Simulation summary

compound  space group  case  theory  remark  result
A-Gd2O3  -  (0001)-plane biaxial strain: +0.5%  PBEsol  -  magnetization M 2.80 Bohr magnetons per atom
ZrSiGe2  P3m1  -  PBEsol  -  DOS within ~0.2 eV of E_F 0.394 states/eV per atom; mean Fermi speed 2.029 10⁵ m/s
SrPbSn2O6  P4/mmm  -  PBE  -  ρ 7.485 g/cm³; mean nearest-neighbor separation 2.224 Å; cell parameter a 4.115 Å; unit-cell parameter c 8.231 Å; mean distance between the lead site and the 12 closest atoms 2.929 Å
MnNBr  #187  -  PBE  not the ground state  maximum local spin moment 4.794 μB
CsSbF6  #148  -  PET-OMAD-S (machine-learned potential)  without LO-TO splitting  top zone-centre optical mode 610 cm^-1
HfNbTi2O8  Pmmm  +2% biaxial strain in the (100) plane  PBE  -  maximum local spin moment 0.179 μB; energy difference ΔE with respect to the unstrained lattice 8.927 meV per atom; direction-averaged in-plane stress σ_ip (positive for tension) 6.293 GPa
SnGeTe4  -  sheet  PBE  -  DOS within ~0.2 eV of E_F 0.586 states/eV per atom
AlGaN2  #156  -  GW (G0W0 from PBE)  -  theoretical bandgap energy 3.90 eV
Pb2SSe  -  two-dimensional crystal  HSE06  -  theoretical lowest direct bandgap 1.810 eV
ZnSnPAs  I212121  -1% biaxial strain in the (001) plane  PBE  -  energy difference ΔE with respect to the unstrained lattice 1.514 meV per atom; direction-averaged in-plane stress σ_ip (positive for tension) -0.954 GPa
TlPt2S3  #164  (0001)-plane biaxial strain: -0.75%  PBE  -  theoretical bandgap energy 1.06 eV
Ga5InY2  #139  in the unit cell of Y2Al5In  PBE  doubtful  DOS within ~0.2 eV of E_F 0.379 states/eV per atom
MgCd2S2Se  P3m1  -  LDA  -  theoretical bandgap energy 0.91 eV
Al6CuPt2  #139  +1.5% biaxial strain parallel to (001), zero out-of-plane strain  EAM (force field)  -  energy difference ΔE with respect to the unstrained lattice 4.192 meV per atom; direction-averaged in-plane stress σ_ip (positive for tension) 2.494 GPa
SnGe2Si3N8  #6  -  PBEsol  -  minimum first-shell distance around Si 1.748 Å; longest Si bond length in the first coordination shell 1.816 Å
B2NP  Cm  -  MACE-MPA-0 (machine-learned potential)  -  formation energy -0.31 eV/atom